Formula; Space group; Case; Method; Remark; Formation energy [eV]
cubic GaRh4LiO8; F-43m; neutral Ga antisite on the Li site (GaLi), 56-atom simulation cell, with respect to the elemental phases; HSE; doubtful: it includes the strain energy of another functional's geometry; 3.72
orthorhombic Tl3RbI4; Cmmm; neutral Rb vacancy (VRb), 32-atom simulation cell, with respect to the elemental phases; SevenNet-l3i5 (machine-learned potential); -; 2.50
cubic ReRb2Cl6; Fm-3m; neutral interstitial He (He_i), 36-atom simulation cell, with respect to the elemental phases; r2SCAN+D3(BJ)-ATM; "not the ground state; doubtful: it includes the strain energy of another functional's geometry"; 0.22
monoclinic Ge8SSe7; Cm; neutral Ge antisite on the Se site (GeSe) (site 3 of 5), 32-atom simulation cell, with respect to the elemental phases; r2SCAN+rVV10; -; 2.25
rhombohedral Al3Cu4; R-3; neutral Al vacancy (VAl), 28-atom supercell, Cu-rich conditions; TM; doubtful: it includes the strain energy of another functional's geometry; 0.53
H6Cu3NiO6Cl2; R-3m; neutral O interstitial, 36-atom cell, from the pure elements; rMS-RPBEl; doubtful: it includes the strain energy of another functional's geometry; 1.42
monoclinic PtLa2Si2; C2/m; neutral Si vacancy (VSi) (9-fold site), 30-atom simulation cell, with respect to the elemental phases; BEEF-vdW; doubtful: it includes the strain energy of another functional's geometry; 2.12
CsIn3; F222; neutral Cs vacancy (16-fold site), 24-atom cell, In-rich; r2SCAN+SOC; doubtful: it includes the strain energy of another functional's geometry; 0.15
monoclinic ScY2LaP4; P2/m; neutral Sc vacancy (VSc), 32-atom simulation cell, with respect to the elemental phases; MACE-MPA-0 (machine-learned potential); -; 5.47
cubic Zn4SeTe3; P-43m; neutral Zn self-interstitial (Zn_i), 32-atom simulation cell, with respect to the elemental phases; PET-MAD-S 1.6 (machine-learned potential); -; 1.92
tetragonal TiHfSb; P4/nmm; neutral Ti vacancy (VTi), 24-atom simulation cell, with respect to the elemental phases; HSE; doubtful: it includes the strain energy of another functional's geometry; 1.49
trigonal SnLiRbF6; P312; neutral interstitial H (H_i), 27-atom simulation cell, with respect to the elemental phases; r2SCAN+D3(BJ)-ATM; -; 1.69
Zr2WTi2C5; R3m; neutral C vacancy (next to 3 Ti and 3 Zr), 40-atom cell, from the pure elements; GGA-PBEsol; -; 1.11
monoclinic LaTeO4F; C2/m; neutral Te vacancy (VTe), 28-atom simulation cell, with respect to the elemental phases; r2SCAN+D4; doubtful: it includes the strain energy of another functional's geometry; 6.40
Ga2Al2AsSb3; Cm; neutral Ga-on-Sb antisite (site 6 of 6), 48-atom cell, from the pure elements; GGA-PBEsol; doubtful: it relaxed to a cell whose proportions differ from the given one's by over 8%; 1.76
tetragonal GaCd2LiS4; I-42m; neutral Li vacancy (VLi), 32-atom simulation cell, with respect to the elemental phases; r²SCAN; -; 4.04
Hg4SSe2Te; I-42m; neutral S vacancy, 32-atom cell, from the pure elements; r2SCAN+D4; -; 2.02
orthorhombic RuTiGe; Pnma; neutral Ge antisite on the Ti site (GeTi), 24-atom simulation cell, with respect to the elemental phases; SOGGA; doubtful: it includes the strain energy of another functional's geometry; 2.23
Ga6Al2N5As3; P1; neutral N vacancy (site 1 of 5), 32-atom cell, from the pure elements; HSE; doubtful: it includes the strain energy of another functional's geometry; 2.14
monoclinic ZnBeTe2; Cm; neutral Te vacancy (VTe) (site 3 of 4), 32-atom simulation cell, with respect to the elemental phases; r²SCAN; -; 3.35
tetragonal Ni3PdPtFe3; P4mm; neutral Pt antisite on the Pd site (PtPd), 32-atom simulation cell, with respect to the elemental phases; HSE; doubtful: it includes the strain energy of another functional's geometry; -0.66
tetragonal AlScN2; P4mm; neutral Al vacancy (VAl) (site 2 of 3), 48-atom simulation cell, with respect to the elemental phases; r2SCAN+D3(BJ)-ATM; -; 8.17
orthorhombic MoMgO4; Cmcm; neutral Mo vacancy (VMo), 36-atom simulation cell, with respect to the elemental phases; GGA-PBEsol; -; 11.74
trigonal MoTiCN; P3; neutral N vacancy (VN), 36-atom simulation cell, with respect to the elemental phases; HSE; doubtful: it includes the strain energy of another functional's geometry; 1.91
MnSnSe4; C2/m; neutral Se vacancy (next to 2 Mn and 1 Sn), 36-atom cell, from the pure elements; PET-OMat-S (machine-learned potential); doubtful: it includes the strain energy of another functional's geometry; 0.88
trigonal CuNiRu; P3m1; neutral Ni antisite on the Cu site (NiCu), 27-atom simulation cell, with respect to the elemental phases; r2SCAN+rVV10; -; 0.02
orthorhombic ZnHgTe2; C222; neutral Te vacancy (VTe) (site 2 of 2), 24-atom simulation cell, with respect to the elemental phases; r2SCAN+D4; doubtful: it includes the strain energy of another functional's geometry; 2.12
tetragonal ZnY4Se3; I4/mmm; neutral Se vacancy (VSe) (site 1 of 2), 32-atom simulation cell, with respect to the elemental phases; GGA-PBEsol; -; 4.32
orthorhombic Ge3Si6C; Imm2; neutral Si vacancy (VSi) (site 4 of 6), 50-atom simulation cell, with respect to the elemental phases; r²SCAN; -; 2.14
tetragonal Pt8Mn; I4/mmm; neutral Mn antisite on the Pt site (MnPt) (next to 1 Mn and 11 Pt), 27-atom supercell, Pt-rich conditions; BEEF-vdW; doubtful: it includes the strain energy of another functional's geometry; 0.37
tetragonal ZnNb4Si; P4/mcc; neutral Zn antisite on the Si site (ZnSi), 24-atom simulation cell, with respect to the elemental phases; HSE; doubtful: it includes the strain energy of another functional's geometry; 2.18
orthorhombic Si2GeSn; Ama2; neutral Si vacancy (VSi) (next to 1 Ge and 3 Si), 32-atom simulation cell, with respect to the elemental phases; rev-vdW-DF2; doubtful: it includes the strain energy of another functional's geometry; -0.99